| Formula | System | Theory | Remark | Result |
|---|---|---|---|---|
| Si-terminated C49-TiSi2(021) (axes a < c < b) under thermal ALD of TiSi2 with Ti(C6H6)2, SiCl4 and H2 pulses in that sequence | doses: 10 Pa for 2 s then 100 Pa for 10 s then 100 Pa for 10 s, with 5 s purges | a mean-field microkinetic model on r²SCAN+rVV10//rev-vdW-DF2 (worse than guessing on published processes) | this model missed its lab check; growth from the precursor alone may be false; the model has no sink for the precursor's carbon, so any that stays limits growth; no growth of TiSi2, with solid SiC favoured; that may be false, as this functional puts deposition too far uphill; the lack of growth may be false, as a ligand can't leave in the model | net Si growth per cycle (100 °C) 0.00 atoms/nm²; net Ti growth per cycle (100 °C) 0.00 atoms/nm²; net Si growth per cycle (300 °C) 0.00 atoms/nm²; net Ti growth per cycle (300 °C) 0.00 atoms/nm² |
| W((CH3)3CN)2(N(CH3)2)2/SiH3N(CH3)2 thermal ALD process for WSi2 on the Si-terminated (112) surface of tetragonal WSi2 | doses: 10 Pa for 2 s then 100 Pa for 10 s, with 5 s purges | a mean-field microkinetic model on rev-vdW-DF2 (worse than guessing on published processes) | this model missed its lab check; growth from the precursor alone may be false; the model has no sink for the precursor's carbon, so any that stays limits growth; saturation is unsure, as dense layers rebuild the surface; self-limited growth, off the film's composition, with solid Si3N4 favoured | net Si growth per cycle (400 °C) 0.0069 atoms/nm² |